At the r2SCAN+rVV10 level, arsenic replacing oxygen (As_O) (site 1 of 3) in monoclinic BaTiV₂O₈ (space group No. 12) (substituted fraction x = 1/32) shows a net μ_spin per cell of 0.999 Bohr magnetons and a largest single-site spin moment (m_max) of 0.185 Bohr magnetons. At the LDA level, tungsten replacing zinc (W_Zn) in wurtzite ZnSe (space group No. 186) (substituted fraction x = 1/18) (remark: doubtful: the moment doesn't fit the electron count, so bands are partly filled on this k-mesh) shows a net μ_spin per cell of 2.482 Bohr magnetons and a largest single-site spin moment (m_max) of 1.670 Bohr magnetons. At the PBEsol level, nitrogen replacing oxygen (N_O) (next to 1 Co, 1 Cu and 2 Ni) in orthorhombic CuCoNiO₄ (space group No. 74) (substituted fraction x = 1/16) shows a net μ_spin per cell of 0.997 Bohr magnetons and a largest single-site spin moment (m_max) of 0.201 Bohr magnetons. According to r2SCAN, molybdenum replacing germanium (Mo_Ge) in clinoenstatite-type MgGeO₃ (substituted fraction x = 1/8) has a net μ_spin per cell of 2 Bohr magnetons. At the LDA level, Hf substituting for In (site 2 of 2) in In2Ga5P7 (space group Cm) (1 in 4) (remark: doubtful) shows a net μ_spin per cell of 0.157 Bohr magnetons and a largest single-site spin moment (m_max) of 0.051 Bohr magnetons. At the PBEsol level, Fe substituting for Co (3-fold site) in Rb5Co2O4 (space group P-1) (1 in 8) shows a net μ_spin per cell of 21 Bohr magnetons and a largest single-site spin moment (m_max) of 2.909 Bohr magnetons. According to r2SCAN+rVV10, cobalt replacing niobium (Co_Nb) in fergusonite YNbO₄ (substituted fraction x = 1/4) has a net μ_spin per cell of 4 Bohr magnetons and a largest single-site spin moment (m_max) of 2.484 Bohr magnetons. According to MS-PBEl, a neutral V vacancy in HfVCo4 (space group F-43m) (24-atom cell) (remark: doubtful) has a net μ_spin per cell of 17.77 Bohr magnetons. At the PBEsol+D3 level, As substituting for O in rutile SnO2 (space group P42/mnm) (1 in 16) (remark: doubtful: the k-mesh, or the interpolation on it, may be too coarse) shows a net μ_spin per cell of 0.926 Bohr magnetons. At the optB88-vdW level, a neutral hydrogen vacancy (V_H) (site 3 of 3) in monoclinic MnC₆N₆H₈O₂ (space group No. 12) (simulation box of 46 atoms) shows a net μ_spin per cell of 11 Bohr magnetons and a largest single-site spin moment (m_max) of 4.489 Bohr magnetons. According to LDA, cobalt replacing gallium (Co_Ga) in NaCl-type GaN (dopant: Co, 25%) (remark: doubtful: the moment doesn't fit the electron count, so bands are partly filled on this k-mesh) has a net μ_spin per cell of 0.863 Bohr magnetons and a largest single-site spin moment (m_max) of 0.843 Bohr magnetons. According to r2SCAN+rVV10, cadmium replacing silicon (Cd_Si) in wadsleyite (Mg₂SiO₄) (space group No. 74) (substituted fraction x = 1/8) (remark: doubtful: the cell isn't fully relaxed) has a net μ_spin per cell of 2 Bohr magnetons and a largest single-site spin moment (m_max) of 0.452 Bohr magnetons. At the HSE06 level, oxygen replacing phosphorus (O_P) (next to 4 In) in monoclinic In₂Ga₅P₃Sb₄ (space group No. 8) (substituted fraction x = 1/9) (remark: doubtful) shows a net μ_spin per cell of 0.500 Bohr magnetons and a largest single-site spin moment (m_max) of 0.037 Bohr magnetons. At the WC level, magnesium replacing sodium (Mg_Na) in monoclinic NaOH (substituted fraction x = 1/8) (remark: doubtful) shows a net μ_spin per cell of 0.125 Bohr magnetons and a largest single-site spin moment (m_max) of 0.001 Bohr magnetons. At the r2SCAN level, Mn substituting for Si (site 2 of 5) in 15R-SiC (space group R3m) (1 in 20) shows a net μ_spin per cell of 3 Bohr magnetons and a largest single-site spin moment (m_max) of 2.865 Bohr magnetons. According to r2SCAN, mercury replacing aluminum (Hg_Al) in trigonal CrAlF₆ (space group No. 163) (substituted fraction x = 1/6) has a net μ_spin per cell of 17 Bohr magnetons and a largest single-site spin moment (m_max) of 2.386 Bohr magnetons. At the TASK level, Mg substituting for V in TiVO3 (space group R3c) (1 in 8) shows a net μ_spin per cell of 3 Bohr magnetons and a largest single-site spin moment (m_max) of 2.341 Bohr magnetons. At the MVS level, Se substituting for Cl in LiBaInCl6 (space group P312) (16.7% Se) shows a net μ_spin per cell of 1 Bohr magnetons and a largest single-site spin moment (m_max) of 0.537 Bohr magnetons. At the LDA level, aluminum replacing tin (Al_Sn) (site 2 of 4) in a sheet of HfSn₄SSe₉ (dopant: Al, 12.5%) (remark: doubtful) shows a net μ_spin per cell of 0.000 Bohr magnetons and a largest single-site spin moment (m_max) of 0.000 Bohr magnetons. According to PBEsol, the neutral copper interstitial (Cuᵢ) in cubic MgCr₂Te₄ (space group No. 227) (simulation box of 28 atoms) (remark: doubtful: the moment doesn't fit the electron count, so bands are partly filled on this k-mesh) has a net μ_spin per cell of 24.89 Bohr magnetons and a largest single-site spin moment (m_max) of 3.160 Bohr magnetons. According to TASK, Mn substituting for Co (site 1 of 2) in MgCo (space group Fd-3m) (1 in 12) (remark: doubtful) has a net μ_spin per cell of 19.82 Bohr magnetons. At the PBEsol level, a neutral barium vacancy (V_Ba) (8-fold site) in rhombohedral Ba₆Ni₅O₁₅ (space group No. 155) (simulation box of 26 atoms) shows a net μ_spin per cell of 2 Bohr magnetons and a largest single-site spin moment (m_max) of 0.991 Bohr magnetons. According to r2SCAN+rVV10, a neutral iridium vacancy (V_Ir) (site 2 of 7) in orthorhombic Fe₃Ir₁₃ (space group No. 38) (simulation box of 32 atoms) (remark: doubtful) has a net μ_spin per cell of 19.28 Bohr magnetons. According to BEEF-vdW, indium replacing titanium (In_Ti) in cubic ordered BaZr₀.₅Ti₀.₅O₃ (space group No. 225) (substituted fraction x = 1/4) (remark: doubtful) has a net μ_spin per cell of 0.304 Bohr magnetons and a largest single-site spin moment (m_max) of 0.025 Bohr magnetons. According to PBEsol, Fe substituting for In (site 1 of 8) in In2PAs (space group Cm) (1 in 16) (remark: doubtful: it relaxed to a cell whose proportions differ from the given one's by over 8%) has a net μ_spin per cell of 3.843 Bohr magnetons and a largest single-site spin moment (m_max) of 2.853 Bohr magnetons. At the LDA level, niobium replacing magnesium (Nb_Mg) in tetragonal MgC₂ (space group No. 136) (substituted fraction x = 1/16) shows a net μ_spin per cell of 0.997 Bohr magnetons and a largest single-site spin moment (m_max) of 0.611 Bohr magnetons. According to r2SCAN, titanium replacing indium (Ti_In) in monoclinic InSbF₆ (space group No. 12) (substituted fraction x = 1/4) has a net μ_spin per cell of 1 Bohr magnetons and a largest single-site spin moment (m_max) of 0.759 Bohr magnetons. According to SCAN, gold replacing magnesium (Au_Mg) in tetragonal SrMg₂H₆ (space group No. 123) (substituted fraction x = 1/8) has a net μ_spin per cell of 1 Bohr magnetons and a largest single-site spin moment (m_max) of 0.281 Bohr magnetons. According to r2SCAN+D3(BJ), sulfur replacing nitrogen (S_N) in rhombohedral Ba₄N₂FBr (space group No. 166) (substituted fraction x = 1/8) (remark: doubtful) has a net μ_spin per cell of 0.000 Bohr magnetons and a largest single-site spin moment (m_max) of 0.000 Bohr magnetons. At the r2SCAN+rVV10 level, nitrogen replacing oxygen (N_O) (site 1 of 3) in orthorhombic WO₃ (space group No. 57) (substituted fraction x = 1/24) shows a net μ_spin per cell of 1 Bohr magnetons and a largest single-site spin moment (m_max) of 0.638 Bohr magnetons. According to PBEsol, iron replacing nickel (Fe_Ni) in tetragonal Ru₃IrNiAl₅ (space group No. 99) (substituted fraction x = 1/4) (remark: doubtful) has a net μ_spin per cell of 1.665 Bohr magnetons and a largest single-site spin moment (m_max) of 1.420 Bohr magnetons. According to r2SCAN, neutral antisite iridium on the manganese sublattice (Ir_Mn) in tetragonal IrMnO₄ (space group No. 109) (simulation box of 24 atoms) has a net μ_spin per cell of 1.959 Bohr magnetons and a largest single-site spin moment (m_max) of 2.554 Bohr magnetons.